Simulation summary

Within LDA, wurtzite Ga0.75Sc0.25N with 4.17% B on the cation sublattice (zero stress, single Ga34Sc12B2N48 SQS, homogeneous polarization switching via the nonpolar h-BN-like phase) (remark: the same calculation in r2SCAN+rVV10 missed its lab check; real films switch at far lower fields) is found to have an Ec (intrinsic, max. path slope, forward) of 22.5 MV/cm and an intrinsic coercive field for backward switching, from the steepest slope of the energy path of 22.7 MV/cm.
Pca2₁ HfO2 with 12.5% Ti on the cation sites (unstressed, one Hf28Ti4O64 SQS, uniform polarization inversion, polar → tetragonal → reversed polar) was studied in PBEsol (remark: the same calculation in r2SCAN+rVV10 missed its lab check; the tetragonal structure is distorted; real films switch at far lower fields), where its Ec (intrinsic, max. path slope, forward) equals 9.5 MV/cm and its intrinsic coercive field for backward switching, from the steepest slope of the energy path equals 16.2 MV/cm.
aluminum-doped ZrO2 in the polar Pca2_1 phase, Al on 6.25% of cation sites with compensating V_O on 1.56% of O sites ((001) epitaxial film, biaxial strain of -1%, alloy modelled by one Zr30Al2O63 SQS, spatially uniform switching by oxygen transit through the metal planes, via Pbcm) was studied in LDA (remark: the same calculation in r2SCAN+rVV10 missed its lab check; real films switch at far lower fields), where its Ec (intrinsic, max. path slope, forward) equals 17.0 MV/cm and its intrinsic coercive field for backward switching, from the steepest slope of the energy path equals 13.0 MV/cm.
polar orthorhombic (Pca21) HfO2 with Sc on 3.12% of the cation sites and Ta on 3.12% of the cation sites (stress-free, one quasi-random Hf30ScTaO64 cell, uniform polarization reversal with the polar and spacer layers swapping roles) was studied in PBEsol (remark: the same calculation in r2SCAN+rVV10 missed its lab check; real films switch at far lower fields), where its Ec (intrinsic, max. path slope, forward) equals 15.8 MV/cm and its intrinsic coercive field for backward switching, from the steepest slope of the energy path equals 15.7 MV/cm.
wurtzite GaN with 16.7% La on the cation sublattice ((0001) film, -1% biaxial strain, Ga40La8N48 SQS cell, homogeneous polarization switching via the h-BN-like structure) was studied in PBEsol (remark: the same calculation in r2SCAN+rVV10 missed its lab check; real films switch at far lower fields), where its Ec (intrinsic, max. path slope, forward) equals 43.7 MV/cm and its intrinsic coercive field for backward switching, from the steepest slope of the energy path equals 43.0 MV/cm.
Within PBEsol, calcium-doped Hf0.5Zr0.5O2 in the polar Pca2_1 phase, Ca on 3.12% of cation sites with compensating V_O on 1.56% of O sites (Zr16Hf15CaO63 SQS (one configuration), (001) film strained biaxially by -1%, collective polarization reversal, o-t-o path) (remark: the same calculation in r2SCAN+rVV10 missed its lab check; real films switch at far lower fields) is found to have an Ec (intrinsic, max. path slope, forward) of 9.9 MV/cm and an intrinsic coercive field for backward switching, from the steepest slope of the energy path of 8.3 MV/cm.
polar orthorhombic (Pca2_1) HfO2, Y on 3.12% of cation sites, Sc on 3.12% of cation sites, compensating O vacancies on 1.56% of O sites (unstressed, one Hf30YScO63 SQS, uniform polarization inversion, polar → tetragonal → reversed polar) was studied in PBEsol (remark: the same calculation in r2SCAN+rVV10 missed its lab check; real films switch at far lower fields), where its Ec (intrinsic, max. path slope, forward) equals 15.0 MV/cm and its intrinsic coercive field for backward switching, from the steepest slope of the energy path equals 14.1 MV/cm.
gadolinium-doped ZrO2 in the polar Pca2_1 phase, Gd on 6.25% of cation sites with compensating V_O on 1.56% of O sites (-2% biaxially strained (001) film, disorder represented by a single Zr30Gd2O63 SQS, concerted polarization flip, polar and spacer layers exchanging roles) was studied in r²SCAN+rVV10 (remark: this method missed its lab check; real films switch at far lower fields), where its Ec (intrinsic, max. path slope, forward) equals 7.7 MV/cm and its intrinsic coercive field for backward switching, from the steepest slope of the energy path equals 5.2 MV/cm.
Within r²SCAN+rVV10, Pca2₁ ZrO2 with 6.25% Ge on the cation sites ((001) epitaxial film, biaxial strain of -1%, alloy modelled by one Zr30Ge2O64 SQS, spatially uniform switching by oxygen transit through the metal planes, via Pbcm) (remark: this method missed its lab check; real films switch at far lower fields) is found to have an Ec (intrinsic, max. path slope, forward) of 16.1 MV/cm and an intrinsic coercive field for backward switching, from the steepest slope of the energy path of 16.2 MV/cm.
Within PBEsol, GaN in the wurtzite structure (ε = 0% (biaxial), (0001) film, collective wurtzite-to-wurtzite inversion via the layered-hexagonal geometry) (remark: the same calculation in r2SCAN+rVV10 missed its lab check; real films switch at far lower fields) is found to have an Ec (intrinsic, max. path slope, forward) of 45.1 MV/cm and an intrinsic coercive field for backward switching, from the steepest slope of the energy path of 45.1 MV/cm.
Within PBEsol, Pca2₁ Hf0.5Zr0.5O2 with 6.25% Ce on the cation sites (Hf15Zr15Ce2O64 SQS (one configuration), (001) film strained biaxially by +1%, collective polarization reversal, o-t-o path) (remark: the same calculation in r2SCAN+rVV10 missed its lab check; the tetragonal structure is no minimum here, so the path may pass by others; real films switch at far lower fields) is found to have an Ec (intrinsic, max. path slope, forward) of 11.2 MV/cm and an intrinsic coercive field for backward switching, from the steepest slope of the energy path of 11.1 MV/cm.
Within PBEsol, wurtzite Al0.67Sc0.33N with La on 16.7% of the cation sites ((0001) film at -2% biaxial strain, one quasi-random Al24Sc16La8N48 cell, uniform polarization reversal through the layered hexagonal structure) (remark: the same calculation in r2SCAN+rVV10 missed its lab check; real films switch at far lower fields) is found to have an Ec (intrinsic, max. path slope, forward) of 30.2 MV/cm and an intrinsic coercive field for backward switching, from the steepest slope of the energy path of 31.8 MV/cm.
Within r2SCAN, Pca2₁ ZrO2 with 12.5% Nb on cation sites and 6.25% N on anion sites (unstressed, one Zr28Nb4O60N4 SQS, uniform polarization inversion, polar → tetragonal → reversed polar) (remark: the same calculation in r2SCAN+rVV10 missed its lab check; the tetragonal structure is distorted; real films switch at far lower fields) is found to have an Ec (intrinsic, max. path slope, forward) of 8.5 MV/cm and an intrinsic coercive field for backward switching, from the steepest slope of the energy path of 9.9 MV/cm.
Within PBEsol, wurtzite AlN with charge-compensating vacancies on 4.17% of cation sites and 4.17% of N sites (stress-free Al46N46 supercell, coherent polarization reversal via the layered hexagonal structure) (remark: the same calculation in r2SCAN+rVV10 missed its lab check; real films switch at far lower fields) is found to have an Ec (intrinsic, max. path slope, forward) of 22.1 MV/cm and an intrinsic coercive field for backward switching, from the steepest slope of the energy path of 22.1 MV/cm.
Within r²SCAN+rVV10, Pca2₁ HfO2 with 6.25% Sn on the cation sites (unstressed, one Hf30Sn2O64 SQS, uniform polarization inversion, SA-type oxygen displacement across the cation planes, Pbcm structure on the path) (remark: this method missed its lab check; real films switch at far lower fields) is found to have an Ec (intrinsic, max. path slope, forward) of 17.1 MV/cm and an intrinsic coercive field for backward switching, from the steepest slope of the energy path of 17.1 MV/cm.
Within LDA, wurtzite AlN with 33.3% Dy on the cation sublattice (zero stress, single Al32Dy16N48 SQS, homogeneous polarization switching via the nonpolar h-BN-like phase) (remark: the same calculation in r2SCAN+rVV10 missed its lab check; real films switch at far lower fields) is found to have an Ec (intrinsic, max. path slope, forward) of 21.3 MV/cm and an intrinsic coercive field for backward switching, from the steepest slope of the energy path of 22.7 MV/cm.
Within r2SCAN, wurtzite Al0.75Sc0.25N with B on 8.33% of the cation sites ((0001) film at +2% biaxial strain, one quasi-random Al32Sc12B4N48 cell, uniform polarization reversal through the layered hexagonal structure) (remark: the same calculation in r2SCAN+rVV10 missed its lab check; real films switch at far lower fields) is found to have an Ec (intrinsic, max. path slope, forward) of 17.9 MV/cm and an intrinsic coercive field for backward switching, from the steepest slope of the energy path of 18.7 MV/cm.
wz-GaN:Li,Nb with 12.5% Li and 12.5% Nb as percentages of all cation sites (zero stress, single Ga36Li6Nb6N48 SQS, homogeneous polarization switching via the nonpolar h-BN-like phase) was studied in LDA (remark: the same calculation in r2SCAN+rVV10 missed its lab check; real films switch at far lower fields), where its Ec (intrinsic, max. path slope, forward) equals 20.2 MV/cm and its intrinsic coercive field for backward switching, from the steepest slope of the energy path equals 19.0 MV/cm.
Within r²SCAN+rVV10, wurtzite AlN with B on 8.33% of the cation sites, with the dopants filling whole columns along c (stress-free, Al44B4N48 cell, uniform polarization reversal through the layered hexagonal structure) (remark: this method missed its lab check; real films switch at far lower fields) is found to have an Ec (intrinsic, max. path slope, forward) of 36.9 MV/cm and an intrinsic coercive field for backward switching, from the steepest slope of the energy path of 36.9 MV/cm.
Within r2SCAN, polar orthorhombic (Pca2_1) Hf0.5Zr0.5O2, Y on 6.25% of cation sites, Ce on 3.12% of cation sites, compensating O vacancies on 1.56% of O sites (unstressed, one Zr15Hf14Y2CeO63 SQS, uniform polarization inversion, polar → tetragonal → reversed polar) (remark: the same calculation in r2SCAN+rVV10 missed its lab check; real films switch at far lower fields) is found to have an Ec (intrinsic, max. path slope, forward) of 10.0 MV/cm and an intrinsic coercive field for backward switching, from the steepest slope of the energy path of 7.4 MV/cm.
polar orthorhombic (Pca21) Hf0.5Zr0.5O2 with Sc on 6.25% of the cation sites and compensating vacancies on 1.56% of the O sites ((111) film at -3% biaxial strain, one quasi-random Hf15Zr15Sc2O63 cell, uniform polarization reversal with the polar and spacer layers swapping roles) was studied in r2SCAN (remark: the same calculation in r2SCAN+rVV10 missed its lab check; real films switch at far lower fields), where its Ec (intrinsic, max. path slope, forward) equals 9.5 MV/cm and its intrinsic coercive field for backward switching, from the steepest slope of the energy path equals 7.1 MV/cm.
Within LDA, O-deficient orthorhombic Pca2_1 HfO2 with uncompensated vacancies on 1.56% of the O sites ((111) film at +2% biaxial strain, Hf32O63 cell, uniform polarization reversal with oxygen crossing the cation planes, through Pbcm) (remark: the same calculation in r2SCAN+rVV10 missed its lab check; real films switch at far lower fields) is found to have an Ec (intrinsic, max. path slope, forward) of 18.7 MV/cm and an intrinsic coercive field for backward switching, from the steepest slope of the energy path of 18.5 MV/cm.
Within r²SCAN+rVV10, polar orthorhombic (Pca21) HfO2 with Sc on 3.12% of the cation sites and F on 1.56% of the anion sites (stress-free, one quasi-random Hf31ScO63F cell, uniform polarization reversal with the polar and spacer layers swapping roles) (remark: this method missed its lab check; another path to the same state is lower; real films switch at far lower fields) is found to have an Ec (intrinsic, max. path slope, forward) of 17.9 MV/cm and an intrinsic coercive field for backward switching, from the steepest slope of the energy path of 15.8 MV/cm.
wurtzite GaN with Zn on 25% of the cation sites and Zr on 25% of the cation sites (stress-free, one quasi-random Ga24Zn12Zr12N48 cell, uniform polarization reversal through the layered hexagonal structure) was studied in r²SCAN+rVV10 (remark: this method missed its lab check; real films switch at far lower fields), where its Ec (intrinsic, max. path slope, forward) equals 17.8 MV/cm and its intrinsic coercive field for backward switching, from the steepest slope of the energy path equals 18.4 MV/cm.
vacancy-compensated Al-doped Pca2₁ HfO2 (Al on 12.5% of cation sites, vacancies on 3.12% of O sites) with the dopants filling adjacent cation planes normal to b in turn (no applied stress, Hf28Al4O62 supercell, polarization reversed uniformly by way of the tetragonal phase) was studied in PBEsol (remark: the same calculation in r2SCAN+rVV10 missed its lab check; the tetragonal structure is distorted; real films switch at far lower fields), where its Ec (intrinsic, max. path slope, forward) equals 28.3 MV/cm and its intrinsic coercive field for backward switching, from the steepest slope of the energy path equals 14.2 MV/cm.
polar orthorhombic (Pca21) ZrO2 with Mg on 3.12% of the cation sites and compensating vacancies on 1.56% of the O sites ((111) film at 0% biaxial strain, one quasi-random Zr31MgO63 cell, uniform polarization reversal with the polar and spacer layers swapping roles) was studied in LDA (remark: the same calculation in r2SCAN+rVV10 missed its lab check; real films switch at far lower fields), where its Ec (intrinsic, max. path slope, forward) equals 9.1 MV/cm and its intrinsic coercive field for backward switching, from the steepest slope of the energy path equals 6.7 MV/cm.
nickel-doped HfO2 in the polar Pca2_1 phase, Ni on 3.12% of cation sites with compensating V_O on 1.56% of O sites (unstressed, one Hf31NiO63 SQS, uniform polarization inversion, polar → tetragonal → reversed polar) was studied in LDA (remark: the same calculation in r2SCAN+rVV10 missed its lab check; the tetragonal structure is distorted; real films switch at far lower fields), where its Ec (intrinsic, max. path slope, forward) equals 25.6 MV/cm and its intrinsic coercive field for backward switching, from the steepest slope of the energy path equals 13.2 MV/cm.
polar orthorhombic (Pca21) Hf0.5Zr0.5O2 with uncompensated vacancies on 1.56% of the O sites (stress-free, one quasi-random Hf16Zr16O63 cell, uniform polarization reversal with the polar and spacer layers swapping roles) was studied in r²SCAN+rVV10 (remark: this method missed its lab check; real films switch at far lower fields), where its Ec (intrinsic, max. path slope, forward) equals 14.6 MV/cm and its intrinsic coercive field for backward switching, from the steepest slope of the energy path equals 12.4 MV/cm.
Within PBEsol, polar orthorhombic (Pca21) HfO2 with uncompensated vacancies on 4.69% of the O sites (stress-free, Hf32O61 cell, uniform polarization reversal with oxygen crossing the cation planes, through Pbcm) (remark: the same calculation in r2SCAN+rVV10 missed its lab check; real films switch at far lower fields) is found to have an Ec (intrinsic, max. path slope, forward) of 15.1 MV/cm and an intrinsic coercive field for backward switching, from the steepest slope of the energy path of 15.1 MV/cm.
Within LDA, Pca2₁ Hf0.5Zr0.5O2 with 6.25% Gd on cation sites and 3.12% F on anion sites (unstressed, one Hf15Zr15Gd2O62F2 SQS, uniform polarization inversion, SA-type oxygen displacement across the cation planes, Pbcm structure on the path) (remark: the same calculation in r2SCAN+rVV10 missed its lab check; real films switch at far lower fields) is found to have an Ec (intrinsic, max. path slope, forward) of 17.5 MV/cm and an intrinsic coercive field for backward switching, from the steepest slope of the energy path of 18.1 MV/cm.
polar orthorhombic (Pca21) HfO2 with Al on 6.25% of the cation sites, Y on 6.25% of the cation sites and compensating vacancies on 3.12% of the O sites (stress-free, one quasi-random Hf28Al2Y2O62 cell, uniform polarization reversal with the polar and spacer layers swapping roles) was studied in PBEsol (remark: the same calculation in r2SCAN+rVV10 missed its lab check; the polar phase is strongly distorted; real films switch at far lower fields), where its Ec (intrinsic, max. path slope, forward) equals 6.7 MV/cm and its intrinsic coercive field for backward switching, from the steepest slope of the energy path equals 4.1 MV/cm.
Within LDA, wurtzite Al0.75Sc0.25N with 8.33% Ga on the cation sublattice ((0001) film, +2% biaxial strain, Al32Sc12Ga4N48 SQS cell, homogeneous polarization switching via the h-BN-like structure) (remark: the same calculation in r2SCAN+rVV10 missed its lab check; real films switch at far lower fields) is found to have an Ec (intrinsic, max. path slope, forward) of 16.4 MV/cm and an intrinsic coercive field for backward switching, from the steepest slope of the energy path of 15.8 MV/cm.